DFT results

r²SCAN+rVV10 predicts that a SrTiO3(110) (distorted by relaxation)/ML MoS2 junction (remark: it rests on a soft mode; an idealized interface; this method failed its lab check) has an inverse interfacial capacitance density including ionic relaxation of 8.9 m²/F and an EOT increase with ions allowed to relax of 3.1 Å.
r²SCAN+rVV10 with HSE06 band edges predicts that the La2TiO5(001)/GeSe(001) interface has a VBO (La2TiO5 − GeSe) of -2.05 eV and a CBO (La2TiO5 − GeSe) of 1.71 eV.
r²SCAN with HSE06 band edges predicts that the ZrSi/Si(110) interface (remark: this method failed its lab check) has a Schottky barrier Φ_n of 0.29 eV and a Schottky barrier Φ_p of 0.82 eV.
HSE06 + SOC gives an InAlSb (In content 62.5%)/InAlSb (In content 93.75%) heterostructure, strained to In0.625Al0.375Sb (001) a CBO (In0.9375Al0.0625Sb − In0.625Al0.375Sb) of -0.335 eV, a VBO (In0.625Al0.375Sb − In0.9375Al0.0625Sb) of -0.197 eV, a calculated band gap E_g of In0.625Al0.375Sb of 0.759 eV and a calculated band gap E_g of In0.9375Al0.0625Sb of 0.227 eV.
r²SCAN+rVV10 predicts that a MoSi2(001)/SrY2O4(001) junction (remark: this method failed a lab check: work of separation) has an interfacial work of separation of 1.69 J/m^2.
r²SCAN with hybrid band edges predicts that amorphous Sc0.6Sr0.4O0.79N0.34 on 4H-SiC (remark: a learned potential made the glass; this method failed a lab check: barrier for electrons) has a conduction band offset (Sc0.6Sr0.4O0.79N0.34 minus 4H-SiC) of 0.147 eV.
r²SCAN+rVV10 gives an Ir(111)/hexagonal CdS(10-10) junction (remark: this method failed a lab check: work of separation) an interfacial work of separation of 1.61 J/m^2.
r²SCAN+rVV10 gives P6/mmm TaB2(10-12) on I-42m Cu2CdGeTe4(001) a shortest interatomic distance across the interface of 2.15 Å and an interfacial dipole of -0.62 eV.
HSE06 + SOC gives an InP/Hg0.5Mg0.5S0.875Se0.125 heterostructure, strained to InP (110) a VBO (InP − Hg0.5Mg0.5S0.875Se0.125) of 0.671 eV, a calculated band gap E_g of InP of 1.384 eV and a calculated band gap E_g of Hg0.5Mg0.5S0.875Se0.125 of 1.852 eV.
r²SCAN+rVV10 gives a WSeS/ZrSe3 heterobilayer an interlayer adhesion energy of 16.94 meV Å⁻², a van der Waals gap of 3.484 Å and an interfacial dipole of 0.055 eV.
r²SCAN gives amorphous SiO2/largely crystalline HfO2 with a layer of Nb-Sc oxide containing 50% Nb and 50% Sc at a coverage of 10.9×10¹⁴ cations/cm² (remark: a learned potential made the glass; this method failed its lab check) a ΔV_th of -0.199 V, an added stack thickness Δt of 4.074 Å and a formation energy per cation from the crystalline oxide of 0.109 eV.
r²SCAN with HSE06 band edges gives the YNi/4H-SiC(000-1) interface (remark: this method failed its lab check) a Schottky barrier Φ_n of 1.70 eV and a Schottky barrier Φ_p of 1.43 eV.
r²SCAN+rVV10 predicts that Pnnm PtGe2(010) on R-3m Pt2Te3(0001) has an interfacial work of separation of 0.82 J/m^2, a shortest interatomic distance across the interface of 2.71 Å and a ΔΦ (PtGe2 relative to Pt2Te3) of 0.09 eV.
a dielectric-dependent hybrid + SOC gives β-Al0.25In0.25Ga1.5O3/β-Al0.75In0.5Ga0.75O3 on β-Ga2O3(010) a CBO (β-Al0.75In0.5Ga0.75O3 − β-Al0.25In0.25Ga1.5O3) of -0.035 eV, a calculated band gap E_g of β-Al0.25In0.25Ga1.5O3 of 5.016 eV and a calculated band gap E_g of β-Al0.75In0.5Ga0.75O3 of 4.960 eV.
r²SCAN gives the MoSi2/Si(001) interface, with segregated Y an interfacial energy σ of 1.33 J/m^2.
r²SCAN+rVV10 with HSE06 band edges predicts that Fm-3m Cu(110) on Fd-3m La2Hf2O7(110) (remark: this method failed a lab check: a barrier's change between two metals on one substrate) has a Schottky barrier Φ_n of 2.18 eV and a Schottky barrier Φ_p of 3.72 eV.
r²SCAN+rVV10 gives Pmn21 Cu3PSe4(110) on Pmc21 AlGaN2(010) [wurtzite (10-10)] an interfacial work of separation of 0.88 J/m^2, a shortest interatomic distance across the interface of 1.91 Å and an interfacial dipole of 0.22 eV.
r²SCAN+rVV10 with dielectric-dependent hybrid r²SCAN band edges predicts that the ZnSnAs2(110)/AgInS2(110) interface (remark: not checked against measurements) has a VBO (ZnSnAs2 − AgInS2) of 1.09 eV and a CBO (ZnSnAs2 − AgInS2) of -0.04 eV.
r²SCAN+rVV10 with HSE06 band edges gives R-3c Fe2O3(0001) on R-3c Cr2O3(0001) a VBO (Fe2O3 − Cr2O3) of -0.36 eV and a CBO (Fe2O3 − Cr2O3) of -1.46 eV.
dielectric-dependent PBE0 gives the interface between Ga0.9Dy0.1O1.5 and SiGe3 (remark: a learned potential made the glass; this method failed its lab check; 4f levels left out) a calculated insulator band gap of 4.887 eV.
r²SCAN+rVV10 predicts that RuAl(110) on O-terminated PtCoO2(01−11) has an interlayer distance at the interface of 1.46 Å.
r²SCAN gives YNi on CdZnTe2(001) an interfacial energy σ of -0.56 J/m^2.
r²SCAN gives the Hf5Si3/Si(001) interface, with segregated Ca an interfacial energy σ of 0.69 J/m^2.
r²SCAN+rVV10 predicts that a hexagonal MoS2(0001)/SrS2(112) junction has an interfacial work of separation of 0.43 J/m^2, a shortest interatomic distance across the interface of 2.97 Å and an interfacial dipole of 0.75 eV.
r²SCAN+rVV10 predicts that an Al(111)/Si2N2O(100) junction has a shortest interatomic distance across the interface of 1.90 Å.
r²SCAN with hybrid band edges gives the interface between Ge0.6Si0.4O2 and InGaP2 (remark: a learned potential made the glass; this method failed its lab check) a conduction band offset (Ge0.6Si0.4O2 minus InGaP2) of 2.115 eV and a valence band offset (barrier for holes from InGaP2 into Ge0.6Si0.4O2) of 3.945 eV.
r²SCAN+rVV10 predicts that an Ag(100)/4H SiC(10-10) junction (remark: this method failed a lab check: work of separation) has an interfacial work of separation of 2.11 J/m^2.
r²SCAN+rVV10 predicts that Pm-3m TiTc(111) on R-3 MgTiO3(0001) has a shortest interatomic distance across the interface of 2.02 Å and an interfacial dipole of 1.34 eV.
a dielectric-dependent hybrid + SOC predicts that a β-(In0.125Ga0.875)2O3/β-Al0.75In0.25GaO3 heterostructure, strained to β-Ga2O3 (001) has a CBO (β-Al0.75In0.25GaO3 − β-(In0.125Ga0.875)2O3) of 0.598 eV, a calculated band gap E_g of β-(In0.125Ga0.875)2O3 of 4.863 eV and a calculated band gap E_g of β-Al0.75In0.25GaO3 of 5.496 eV.
r²SCAN+rVV10 gives Pd(001) on MoO2(100) an interfacial work of separation of 1.81 J/m^2, a work of adhesion (limited to the metal's work of cohesion) of 1.81 J/m^2, a θ_c of 98 ° and an interlayer distance at the interface of 1.74 Å.
HSE06 + SOC predicts that In0.25Al0.75As/In0.125Al0.875As on GaAs(001) has a CBO (In0.125Al0.875As − In0.25Al0.75As) of -0.031 eV, a VBO (In0.25Al0.75As − In0.125Al0.875As) of 0.109 eV, a calculated band gap E_g of In0.25Al0.75As of 1.791 eV and a calculated band gap E_g of In0.125Al0.875As of 1.869 eV.
r²SCAN+rVV10 gives a hexagonal BN(0001)/Al4CO4(110) junction an interfacial work of separation of 0.40 J/m^2, a shortest interatomic distance across the interface of 1.53 Å and an interfacial dipole of 0.32 eV.